DFT (r2SCAN) predicts that InGeGaTe₃ (Fmm2, orthorhombic) has a DOS within ~0.4 eV of E_F of 0.333 states/eV per atom.
AM05 gives a Sn-on-Mg substitution (Sn(Mg)) (next to 1 Mg, 3 Ru and 12 Zn) in Mg₃RuZn₈ (P3m1, trigonal) (1/9 substitution) a DOS within ~0.4 eV of E_F of 0.263 states/eV per atom.
GFN1-xTB (tight binding) predicts that TaMoW2Se8 (Pmm2) has a DOS within ~0.4 eV of E_F of 0.362 states/eV per atom, a shear modulus (VRH average) of 31.97 GPa, a VRH Young's modulus of 79.84 GPa, a maximum zone-centre phonon frequency ω_max of the modelled cell of 300.7 cm^-1, an alloy formation enthalpy from the Pmm2 parent compounds TaW₃Se₈ and TaMo₃Se₈ of 6.665 meV atom⁻¹ and a Voigt-Reuss-Hill Poisson ratio ν_VRH of 0.249.
DFT (r2SCAN) gives Ca3Mg4Sc (P4/mmm) a DOS within ~0.4 eV of E_F of 0.825 states/eV per atom.
SCAN+rVV10 gives Nb2MoW3Cr2N4 (I4mm) a DOS within ~0.4 eV of E_F of 0.321 states/eV per atom, an electron spin polarization in an energy window around E_F of 4.54 % and a maximum spin magnetic moment on a single atom of 2.127 μ_B.
DFT (PBEsol) gives Ag₅Al₆ (C2/m, monoclinic) a DOS within ~0.4 eV of E_F of 0.298 states/eV per atom, a shear modulus (VRH average) of 43.06 GPa, a VRH Young's modulus of 113.4 GPa, a Voigt-Reuss-Hill Poisson ratio ν_VRH of 0.316, a polycrystalline P-wave velocity of 4.959 km/s and an aggregate shear-wave velocity V_S of 2.570 km/s.
rev-vdW-DF2 predicts that the neutral Ir self-interstitial (Irᵢ) in BaPtIrGe₂ (I4̄m2, tetragonal) (25-site supercell) has a DOS within ~0.4 eV of E_F of 0.370 states/eV per atom.
hybrid DFT (HSE06) gives ordered Hf₀.₇₅Zr₀.₂₅PdGe (Cm, monoclinic) a DOS within ~0.4 eV of E_F of 0.203 states/eV per atom.
hybrid DFT (HSE06) gives a neutral Ta-on-As antisite (next to 4 As, 4 Ta and 1 V) in TaVSi2As2 (P4mm) (24-atom cell) a DOS within ~0.4 eV of E_F of 0.193 states/eV per atom.
HSE06+D3(BJ) gives the neutral Ta self-interstitial (Taᵢ) in TaSnPt₂Se₈ (Pm, monoclinic) (24-site supercell) a DOS within ~0.4 eV of E_F of 0.210 states/eV per atom.
DFT (PBEsol) gives a neutral Ca antisite on the Pd site (Ca(Pd)) (next to 8 Ca and 6 Pd) in Ca₅Pd₄Au (P4/mmm, tetragonal) (40-site supercell) a DOS within ~0.4 eV of E_F of 0.410 states/eV per atom.
DFT (PBEsol) gives a Pt-on-Au substitution (Pt(Au)) (site 2 of 2) in MoPd₁₂Au₃ (P4/mmm, tetragonal) (1/6 substitution) a DOS within ~0.4 eV of E_F of 1.160 states/eV per atom.
vdW-DF2 predicts that Ir₃RhAl₆ (P3m1, trigonal) has a DOS within ~0.4 eV of E_F of 0.501 states/eV per atom.
DFT (PBEsol) gives a neutral N vacancy (V(N)) (next to 6 Zr) in Zr₄Ti₃N₇ (P1̄, triclinic) (28-site supercell) a DOS within ~0.4 eV of E_F of 0.391 states/eV per atom.
r²SCAN+SOC gives Zr₄Ti₂NbN₇ (R3̄m, rhombohedral) a DOS within ~0.4 eV of E_F of 0.382 states/eV per atom.
r²SCAN+SOC gives a neutral Y vacancy (next to 2 Al and 2 Se) in Y4AlSe2 (P21/m) (28-atom cell) a DOS within ~0.4 eV of E_F of 0.657 states/eV per atom.
HSE12s predicts that a neutral Sc vacancy (V(Sc)) (site 3 of 3) in ordered ScSe₀.₈S₀.₂ (Immm, orthorhombic) (30-site supercell) has a DOS within ~0.4 eV of E_F of 0.454 states/eV per atom.
HSE12 gives platinum digermanide (PtGe₂) (Pnnm, orthorhombic) a DOS within ~0.4 eV of E_F of 0.271 states/eV per atom.
DFT (r2SCAN) gives a neutral Ir antisite on the W site (Ir(W)) (site 3 of 5) in W₅MoIr₅Cu (Pm, monoclinic) (24-site supercell) a DOS within ~0.4 eV of E_F of 0.583 states/eV per atom.
WC gives Sn6Se3S2 (C2/m) a DOS within ~0.4 eV of E_F of 0.318 states/eV per atom.
DFT (PBEsol) predicts that Ta substituting for In in PtIn2 (Fm-3m) (1 in 16) has a DOS within ~0.4 eV of E_F of 0.477 states/eV per atom.
MS-B86bl gives NiAg3Al (Cm) a DOS within ~0.4 eV of E_F of 0.695 states/eV per atom.
hybrid DFT (HSE06) gives IrPtSi (P4/nmm, tetragonal) a DOS within ~0.4 eV of E_F of 0.310 states/eV per atom.
hybrid DFT (HSE06) gives Hf₃ZrN₃ (R3m, rhombohedral) a DOS within ~0.4 eV of E_F of 0.366 states/eV per atom.